Calculated properties

Formula	Space group	Functional	Formation energy [eV/atom]
SnTi3S8	P-4	SevenNet-0 (machine-learned potential)	-0.93